{"formula": "Al4Sb3As", "sg": "P-43m, #215", "case": "interstitial Ni atom (Ni_i), ordered phase of the alloy", "xc": "DD-RSH-CAM", "remark": "a lower state may be missing; a further charge may be stable; this method missed its lab check", "highest stable charge [e]": 2, "lowest stable charge [e]": 0.00}
{"formula": "CuAu-I GaAlAs2", "case": "Ga-site vanadium, ordered phase of the alloy", "xc": "r²SCAN with HSE06 band edges", "remark": "this method missed its lab check", "highest stable charge [e]": 0.00, "lowest stable charge [e]": -1}
{"formula": "MgZn3Se4", "sg": "P-43m, #215", "case": "Se-site N (N_Se), ordered phase of the alloy", "xc": "HSE", "remark": "a lower state may be missing; a further charge may be stable; not checked against measurements", "highest stable charge [e]": 1, "lowest stable charge [e]": -1}
{"formula": "cubic AlAs8Ga7", "sg": "F-43m", "case": "bromine-for-arsenic substitution, site 16e of an ordered alloy, 4 Ga neighbours, ⟨d⟩ = 2.46 Å", "xc": "DD-RSH-CAM", "remark": "a further charge may be stable", "highest stable charge [e]": 2, "lowest stable charge [e]": 0.00}
{"formula": "α-arsenic tritelluride", "sg": "C2/m, #12", "case": "interstitial Pt atom (Pt_i)", "xc": "r²SCAN+rVV10 with HSE06 band edges", "remark": "a lower state may be missing; a further charge may be stable; a charge may not be stable; this method missed its lab check", "highest stable charge [e]": 4, "lowest stable charge [e]": 0.00}
{"formula": "bixbyite dysprosia", "case": "Dy-site Bi (Bi_Dy), 8a site, CN = 6 (O), d_avg = 2.28 Å", "xc": "DD-RSH-CAM", "remark": "a further charge may be stable", "highest stable charge [e]": 2, "lowest stable charge [e]": -2}
{"formula": "2H-molybdenum diselenide", "case": "Mo-site Au (Au_Mo)", "xc": "DD-RSH-CAM", "remark": "a further charge may be stable", "highest stable charge [e]": 1}
{"formula": "zirconium silicate", "sg": "I4_1/amd, #141", "case": "interstitial Mo atom (Mo_i)", "xc": "r²SCAN with HSE06 band edges", "remark": "a lower state may be missing; a further charge may be stable", "highest stable charge [e]": 6, "lowest stable charge [e]": -2}
{"formula": "anatase titanium dioxide", "sg": "I4_1/amd, #141", "case": "Ti-site Er (Er_Ti)", "xc": "HSE", "remark": "the carriers may be the host's own; a charge may not be stable; a further charge may be stable; not checked against measurements", "highest stable charge [e]": 3}
{"formula": "Ge4SeS3", "sg": "P-1, #2", "case": "interstitial O atom (O_i), ordered phase of the alloy", "xc": "HSE", "remark": "a further charge may be stable; a lower state may be missing; this method missed its lab check", "highest stable charge [e]": 0.00, "lowest stable charge [e]": -2}
{"formula": "zinc-blende ZnS", "sg": "F-43m", "case": "W on Zn's site", "xc": "HSE", "highest stable charge [e]": 2, "lowest stable charge [e]": -1}
{"formula": "Ga3AlP4", "sg": "P-43m, #215", "case": "P-site F (F_P), ordered phase of the alloy", "xc": "HSE", "highest stable charge [e]": 2}
{"formula": "zinc-blende boron phosphide", "sg": "F-43m, #216", "case": "interstitial K atom (K_i)", "xc": "HSE", "remark": "a lower state may be missing; the carriers may be the host's own; a further charge may be stable; this method missed its lab check", "highest stable charge [e]": 1}
{"formula": "zinc-blende gallium phosphide", "sg": "F-43m, #216", "case": "Ga-site Nb (Nb_Ga)", "xc": "DD-RSH-CAM", "remark": "a charge may not be stable", "highest stable charge [e]": 2}
{"formula": "PZO", "sg": "Pbam, #55", "case": "interstitial Cu atom (Cu_i)", "xc": "HSE", "remark": "a lower state may be missing; the carriers may be the host's own; a further charge may be stable; this method missed its lab check", "highest stable charge [e]": 3, "lowest stable charge [e]": -1}
{"formula": "InAlP2", "sg": "P-4m2", "case": "Rh on In's site", "xc": "HSE", "remark": "a charge may not be stable", "highest stable charge [e]": 2}
{"formula": "HfO2", "sg": "P42/nmc", "case": "Li on Hf's site", "xc": "r²SCAN with HSE06 band edges", "remark": "a further charge may be stable", "highest stable charge [e]": 2, "lowest stable charge [e]": -3}
{"formula": "silicon carbodiimide nitride", "sg": "Aea2, #41", "case": "C-site Sb (Sb_C)", "xc": "DD-RSH-CAM", "remark": "the carriers may be the host's own; a charge may not be stable; this method missed its lab check", "highest stable charge [e]": 1, "lowest stable charge [e]": -3}
{"formula": "3R-molybdenum disulphide", "case": "Mo-site K (K_Mo)", "xc": "DD-RSH-CAM", "highest stable charge [e]": 0.00}
{"formula": "MgZn7Se8", "sg": "F-43m", "case": "Si on Zn's site, an ordered alloy, on the 24g site with 4 Se neighbours at a mean 2.46 Å", "xc": "DD-RSH-CAM", "remark": "a further charge may be stable", "highest stable charge [e]": 2, "lowest stable charge [e]": 0.00}
{"formula": "Al7BN8", "sg": "Cm, #8", "case": "interstitial Ru atom (Ru_i), ordered phase of the alloy", "xc": "r²SCAN with HSE06 band edges", "remark": "a lower state may be missing; a charge may not be stable; a further charge may be stable", "highest stable charge [e]": 4}
{"formula": "Zn2SnO4", "sg": "P4122", "case": "interstitial Co", "xc": "r²SCAN with HSE06 band edges", "remark": "a lower state may be missing; a charge may not be stable; the carriers may be the host's own; the guest may have taken a host atom's site; a further charge may be stable", "highest stable charge [e]": 4}
{"formula": "BiSbTe3", "sg": "P2/m, #10", "case": "interstitial Li atom (Li_i), ordered phase of the alloy", "xc": "HSE", "remark": "a lower state may be missing; this method missed its lab check", "highest stable charge [e]": 1, "lowest stable charge [e]": 0.00}
{"formula": "InAl3P4", "sg": "P-43m, #215", "case": "In-site K (K_In), ordered phase of the alloy", "xc": "HSE", "remark": "a charge may not be stable; a further charge may be stable", "highest stable charge [e]": 3}
{"formula": "stibnite antimony sulfide", "sg": "Pnma, #62", "case": "Sb-site Sn (Sn_Sb), Wyckoff position 4c, coordinated by 5 S at an average distance of 2.70 Å", "xc": "HSE", "remark": "not checked against measurements", "highest stable charge [e]": 1, "lowest stable charge [e]": -1}
{"formula": "YAl3N4", "sg": "Cm, #8", "case": "Y-site Rh (Rh_Y), ordered phase of the alloy", "xc": "r²SCAN with HSE06 band edges", "remark": "a charge may not be stable; the carriers may be the host's own", "highest stable charge [e]": 3}
{"formula": "MgZnSe2", "sg": "P-4m2, #115", "case": "Mg-site Be (Be_Mg), ordered phase of the alloy", "xc": "DD-RSH-CAM", "remark": "a charge may not be stable; a further charge may be stable", "highest stable charge [e]": 2, "lowest stable charge [e]": 0.00}
{"formula": "ferroelectric LiNbO3", "sg": "R3c", "case": "Ir on Li's site", "xc": "HSE", "remark": "a further charge may be stable; the carriers may be the host's own; a charge may not be stable", "highest stable charge [e]": 6}
{"formula": "rock-salt lead selenide", "sg": "Fm-3m, #225", "case": "Pb-site Gd (Gd_Pb)", "xc": "HSE", "remark": "a further charge may be stable; this method missed its lab check", "highest stable charge [e]": 1, "lowest stable charge [e]": 0.00}
{"formula": "orthorhombic strontium bismuth tantalate", "sg": "Cmc2_1, #36", "case": "Bi-site Cu (Cu_Bi)", "xc": "r²SCAN with HSE06 band edges", "remark": "a further charge may be stable; this method missed its lab check", "highest stable charge [e]": 3, "lowest stable charge [e]": -2}
{"formula": "LiNbO3-type lithium tantalate", "case": "Ta-site Ba (Ba_Ta)", "xc": "DD-RSH-CAM", "highest stable charge [e]": 3, "lowest stable charge [e]": -3}
{"formula": "argutite (germania)", "case": "O-site P (P_O)", "xc": "DD-RSH-CAM", "remark": "a further charge may be stable; this method missed its lab check", "highest stable charge [e]": 7}